Simulation summary

formula	space group	functional	ωp [eV]	√⟨v_F²⟩ [×10⁵ m/s]	λ × ρ0 [×10⁻¹⁶ Ω m²]	lowest plasma frequency ωp [eV]	Drude plasma energy (maximum over directions) [eV]	electrical resistivity times electron mean free path (ρ·λ) for transport along the best axis [×10⁻¹⁶ Ω m²]
tantalum zinc germanide Ta2Zn3Ge	P63/mmc	r2SCAN meta-GGA	3.43	5.21	23.1	2.96	4.22	16.1
Ba2AuIn2	C2/m	r2SCAN meta-GGA	2.88	3.79	24.3	1.88	3.72	15.0
LaNi4Sn intermetallic	Cmmm	r2SCAN meta-GGA	4.18	3.61	10.9	3.69	4.85	8.54
La2Cu2Zn3 intermetallic	C2/m	r2SCAN meta-GGA	3.76	4.14	16.3	3.01	4.48	13.2
Y2RhIrGa4 intermetallic	Amm2	r2SCAN meta-GGA	4.56	4.86	12.6	4.10	5.26	10.0
Zr2Ru intermetallic	P4/mmm	r2SCAN meta-GGA	4.17	4.78	14.2	3.41	4.50	12.2
SrLaMg10 intermetallic	Pmmm	r2SCAN meta-GGA	3.54	4.88	21.1	2.88	4.35	14.5
V2Ni6Ru intermetallic	C2/m	r2SCAN meta-GGA	3.00	2.03	12.6	2.82	3.20	11.9
Co2RuIr9 intermetallic	P4/mmm	r2SCAN meta-GGA	4.11	3.16	10.4	3.53	4.37	9.42
Ca4AuSn3 intermetallic	P4/mmm	r2SCAN meta-GGA	5.52	8.94	15.7	2.32	6.56	11.3
nickel boride Ni2B	C2/m	r2SCAN meta-GGA	4.62	4.08	9.80	3.23	5.31	7.46
RhIr3 intermetallic	I4/mmm	r2SCAN meta-GGA	8.95	6.81	4.43	8.33	9.25	4.21